r2SCAN+rVV10 run on gold aluminum telluride (AuAl5Te8) (space group P-42m, No. 111) finished: ΔE_f = -0.46 eV per atom
r²SCAN run on La-Zr-Pd compound LaZr2Pd9 (space group P4/mmm, No. 123) finished: electronic density of states at the Fermi level N(E_F) = 0.12 per eV per atom
r²SCAN run on Sc-Fe-Ru compound Sc2FeRu3 (space group R-3m, No. 166) finished: unscreened Drude plasma frequency ħω_p = 3.88 eV, minimum principal-axis bare plasma energy ħω_p,min = 3.46 eV, ħω of the lowest plasmon = 9.79 eV, Q_LSP (−ε′/ε″) at 633 nm = 0.34, solar-weighted absorptance of an optically thick sample = 33 %, light transmittance τ_v of a 10 nm layer = 13 %
r²SCAN run on Sr2Pt3Au4 (space group Fmmm) finished: volume per atom = 20.1 Å3/atom